Computed values

With LAK + Boltzmann transport with a constant mean free path, we obtain for Li2PtSb (No. 216) (r2SCAN structure) (remark: not checked against measurements) a transverse orbital magnetoresistance Δρ/ρ (averaged over three axes, with field times mean free path at 100 T nm) of 0.55 %, a transverse orbital magnetoresistance Δρ/ρ (averaged over three axes, with field times mean free path at 1000 T nm) of 18 %, a longitudinal orbital magnetoresistance Δρ/ρ (averaged over three axes, with field times mean free path at 100 T nm) of 0.55 % and a longitudinal orbital magnetoresistance Δρ/ρ (averaged over three axes, with field times mean free path at 1000 T nm) of 16 %.

Calculations on Hf2Ag (No. 139) (r2SCAN structure) with HSE06 + Boltzmann transport with a constant mean free path (remark: not checked against measurements) yield a transverse orbital magnetoresistance Δρ/ρ (averaged over three axes, with field times mean free path at 100 T nm) of 0.41 %, a transverse orbital magnetoresistance Δρ/ρ (averaged over three axes, with field times mean free path at 1000 T nm) of 20 %, a longitudinal orbital magnetoresistance Δρ/ρ (averaged over three axes, with field times mean free path at 100 T nm) of 0.41 % and a longitudinal orbital magnetoresistance Δρ/ρ (averaged over three axes, with field times mean free path at 1000 T nm) of 16 %.

With LAK + Boltzmann transport with a constant mean free path, we obtain for 1T-PdTe2 (r2SCAN structure) (remark: not checked against measurements; without dispersion, so weakly bound layers or chains may lie too far apart) a transverse orbital magnetoresistance Δρ/ρ (averaged over three axes, with field times mean free path at 100 T nm) of 2.1 %, a transverse orbital magnetoresistance Δρ/ρ (averaged over three axes, with field times mean free path at 1000 T nm) of 57 %, a longitudinal orbital magnetoresistance Δρ/ρ (averaged over three axes, with field times mean free path at 100 T nm) of 1.6 % and a longitudinal orbital magnetoresistance Δρ/ρ (averaged over three axes, with field times mean free path at 1000 T nm) of 42 %.

Calculations on Ti2Rh (No. 139) (r2SCAN structure) with PBEsol + Boltzmann transport with a constant mean free path (remark: not checked against measurements) yield a transverse orbital magnetoresistance Δρ/ρ (averaged over three axes, with field times mean free path at 100 T nm) of 0.45 %, a transverse orbital magnetoresistance Δρ/ρ (averaged over three axes, with field times mean free path at 1000 T nm) of 20 %, a longitudinal orbital magnetoresistance Δρ/ρ (averaged over three axes, with field times mean free path at 100 T nm) of 0.23 % and a longitudinal orbital magnetoresistance Δρ/ρ (averaged over three axes, with field times mean free path at 1000 T nm) of 11 %.